monoclinic ZrO2 (P21/c), Ge on Zr's site next to a vacancy of Zr
functional: DFT (r2SCAN)
remark: Ge_Zr–v_Zr(-4) may not be converged; v_Zr can rearrange into a lower defect
pairing energy (positive means attraction) for (Ge_Zr–V_Zr)′′′′ formed from Ge_Zr× + V_Zr′′′′: 0.53 eV

alpha-Al2O3 (R-3c), Ca on Al's site next to a vacancy of Al
functional: DFT (r2SCAN)
remark: Ca_Al–v_Al(-4) may not be converged; Ca_Al–v_Al can rearrange into a lower defect; v_Al can rearrange into a lower defect
pairing energy (positive means attraction) for (Ca_Al–V_Al)′′′′ formed from Ca_Al′ + V_Al′′′: -0.82 eV

m-HfO₂, complex formed by a barium-on-hafnium substitution and a lutetium-on-hafnium substitution
functional: hybrid DFT (HSE06)
remark: the host may rearrange around Ba_Hf–Lu_Hf(0); the host may rearrange around Ba_Hf(+1); a lower state of Ba_Hf(+1) may be missing
pairing energy (positive means attraction) for Fermi level at the host's own trapped hole's level: -0.08 eV

4H-SiC (P63mc), P on C's site next to P on Si's site
functional: DFT (r2SCAN)
pairing energy (positive means attraction) for (P_C–P_Si)•• formed from P_C• + P_Si•: -0.38 eV